Ba$_{2}$GeSe$_{4}$ (P2$_{1}$/m); r2SCAN+rVV10; enthalpy of formation: -1.60 eV per atom
BrH$_{2}$ISr$_{2}$ (P2$_{1}$/m); r2SCAN+rVV10; dn_avg/dP: 37.08 10⁻³ per GPa; maximum stress-optic constant C: 19.88 per TPa; maximum M$_{2}$ (longitudinal acoustic mode): 67.6 10⁻¹⁵ s³/kg; max. Brillouin FOM (n⁷p²/ρv): 426.9 10⁻⁹ m² s/kg
BeO$_{4}$Rh$_{2}$ (Fd$\bar{3}$m); GW (G0W0 from r2SCAN); calculated band gap: 2.67 eV
B$_{2}$O$_{6}$S (C2); r2SCAN+rVV10; static k value: 4.6